First-principles data

r2SCAN predicts that an extra Y atom in amorphous Ru80P20 (relaxed from the largest voids, mean over sites) (remark: not checked against measurements; a learned potential made the glass; some hops end in hardly any well) has a saddle-point energy of the lowest-barrier hop relative to bulk Y of 1.58 eV.
r2SCAN gives an O atom (neighbours Ga at 1.77 Å (which has 3 O), Zn at 1.98 Å (4 O), In at 2.10 Å (5 O); 3.03 Å from the defect) at an O vacancy (charge 0; the missing O was bonded to 1 In and 2 Ga; nearest metals Ga at 1.6 Å, In at 1.9 Å, Ga at 2.4 Å, Zn at 2.8 Å and In at 3.6 Å) in amorphous 1:2:1 indium-gallium-zinc oxide (remark: such values missed their lab check; a learned potential made the glass) a nuclear quadrupole coupling constant C_Q of ¹⁷O of 5.91 MHz and an electric field gradient asymmetry parameter of 0.57.
PBEsol predicts that randomly placed Rh atoms on Ni sites in NiAl (Pm-3m) (2.8 per 100 lattice sites, or 6% of the Ni sites) has a typical Rh–Rh NN distance of 4.51 Å, a typical distance d(Rh–Ni) to the closest Ni atom of 2.85 Å, a typical distance d(Rh–Al) to the closest Al atom of 2.51 Å, a typical Ni–Ni NN distance of 2.85 Å, a typical distance d(Ni–Al) to the closest Al atom of 2.47 Å and a typical Al–Al NN distance of 2.84 Å.
r²SCAN with semicore states predicts that a Ga atom (bonded to 5 O at 1.87 to 2.12 Å) in indium gallium oxide (amorphous, 2 In per 1 Ga) (undefected host, quenched structure no. 6) (remark: such values missed their lab check; a learned potential made the glass) has a C_Q(⁷¹Ga) of 27.3 MHz.
r²SCAN ΔSCF on r²SCAN+rVV10 geometries predicts that a C atom (in C4H13N2Si; bonded to 2 H, N and C; one of 2 alike) of the adsorbed product of the step N-SiH2(NEt2)* + NH2 → N-SiH(NH2)(NEt2)* + H (earlier: SiH2(NEt2)2 binds at N-H and loses NEt2 as HNEt2) on β-Si3N4(0001) surface with 6.0 NH2 and 6.0 NH groups per nm² (at a coverage of 0.67/nm²) (remark: not checked against measurements; the product may have lower forms) has a shift in C 1s binding energy relative to C bonded to 2 H, N and C in gas-phase SiH2(NEt2)2 (BDEAS) of -1.22 eV, an initial-state part of the C 1s shift (relative to C bonded to 2 H, N and C in gaseous SiH2(NEt2)2) of -0.35 eV and a final-state (screening) part of the C 1s shift (relative to C bonded to 2 H, N and C in gaseous SiH2(NEt2)2) of -0.87 eV.
r²SCAN with semicore states gives an O atom (bonded to 2 In and 1 Ga at 1.84 to 2.14 Å) in indium gallium oxide (amorphous, 3 In per 1 Ga) (undefected host, quenched structure no. 8) (remark: such values missed their lab check; a learned potential made the glass) a nuclear quadrupole coupling constant C_Q of ¹⁷O of 6.19 MHz.
RPBE//r²SCAN+rVV10 gives the etch step (*Ge)SiBr3 + H(g) → *Ge• + SiHBr3(g) (H• breaking the last Si-Ge back bond, from the Si side) on Ge(111):H with one H per top Ge (1.25 nm² supercell) (remark: r2SCAN+rVV10 missed its lab check on barriers; no saddle was found; semilocal DFT tends to lower or remove radicals' barriers) an effective barrier including desorption, defined as the largest rise from any state to a later state of 0.00 eV.
r2SCAN gives an In atom (bonded to 6 O; 3.42 Å from the defect) at interstitial H (charge +1; as a hydroxyl; nearest metals In at 2.6 Å, In at 2.7 Å, In at 3.1 Å, In at 3.3 Å and In at 3.4 Å) in amorphous In2O3 (remark: such values missed their lab check, which had only other elements; a learned potential made the glass; includes a lasting rearrangement of the glass) a ¹¹⁵In NQCC (C_Q) of 129 MHz and an electric field gradient asymmetry parameter of 0.75.
HSE06 ΔSCF on r²SCAN+rVV10 geometries predicts that a C atom (bonded to O and Mo; one of 6 alike) of intact adsorbed Mo(CO)6 on clean anatase TiO2(101) (at a coverage of 0.86/nm²) (remark: its lab check passed, but had no case like this) has a C 1s binding energy (referenced to the vacuum level of the adsorbate-free surface, calibrated to one measured line) of 293.64 eV.
HISS gives B on Si's site in HfSiO4 (I41/amd) (net spin 1 μB at charge 0 and 0 μB at charge -1) a mass-weighted structural difference ΔQ = (Σ m_i ΔR_i²)^½ between charge states 0 and -1 of 3.99 amu^½ Å and a max. atomic displacement, 0/-1 of 0.45 Å.
HSE06 gives an Au_i center in Al2SbAs (No. 115) (ordered alloy) (remark: a lower state may be missing; spin-orbit coupling matters here, and is left out; less sure for a partly filled d or f shell; this method missed its lab check) a (1+/1−) transition level above the valence band of 1.09 eV and a (1+/1−) transition level below the conduction band of 0.25 eV.
B2GP-PLYP-D3(BJ)//ωB97X-D3(BJ) predicts that the gas-phase ion-pair formation e⁻ + Pt(C2Me2)(CO)2 → Pt(CO)2⁻ + MeC≡CMe⁺ + e⁻ (C2Me2: 2-butyne) (remark: not checked against measurements) has a thermochemical threshold E_th(0 K) of 9.79 eV.
r²SCAN+rVV10//rev-vdW-DF2 gives Ru(acac)2(CO)2* → Ru(CH3C(O)CHC(CH2)O)(acac)(CO)2* + H* (acac = acetylacetonate) on Ru(10-15) with a preadsorbed CH3 layer of 4.1 per nm² (1.69 nm² cell, acac: acetylacetonate) (remark: the same calculation in rev-vdW-DF2 missed its lab check on clean surfaces' barriers; it binds differently on the clean surface) a TS energy shift, covered minus clean surface, gas-referenced of 1.39 eV.
HSE06 on r²SCAN geometries predicts that MgZnO2, Pmc2₁ phase, with 12.5% of Mg replaced by W (2.6 × 10^21 cm^-3) (neutral dopants arranged periodically in an ordered alloy, fixed undoped r2SCAN cell, without spin-orbit interaction) (remark: not checked against measurements; the host is distorted throughout the cell; the conduction band edge is ill-defined) has a minority-spin energy shift of the lowest split CBM component (doped minus undoped) of -1.643 eV, a spectral weight w of the lowest-lying sublevel of the minority-spin conduction-band edge of 47 %, an energy shift on doping of the second-lowest component of the split conduction band minimum in the minority-spin channel of 1.044 eV and a spectral weight of the second-lowest-energy component of the split conduction band minimum in the minority-spin channel of 44 %.
RPBE//r²SCAN+rVV10 gives the reaction SiH2(NEt2)2 → SiH2(NEt2)* + NEt2* (dissociative adsorption) on clean α-quartz SiO2(0001) with its dangling bonds closed by Si-O-Si linkages (cell area 1.44 nm²) (remark: r2SCAN+rVV10 missed its lab check on barriers; may be largely strain; the saddle may be that of another motion) a ΔE‡ relative to the adsorbed reactants of 4.43 eV, an E_TS relative to the separated reactants of 4.79 eV and an overall energy barrier (largest rise from any state to a subsequent one) of 4.79 eV.
HSE06 predicts that a Na_Mg center in MgO (charge 0, spin 1/2, about Cs symmetry, nucleus: O with 5 Mg at 2.02 to 2.12 Å and 1 Na at 2.21 Å, 3.09 Å from the atom with the most spin, mean of 2 alike) (remark: HSE06, which gave the structure, may spread the hole too far; its structure isn't quite that of the measured centre) has an atomic p spin population ρ_p (PAW sphere) of 0.034 electrons.